First-principles data

With r²SCAN, we obtain for Ca2MgO3 (space group P-3m1) a bulk modulus B_0 of 129 GPa.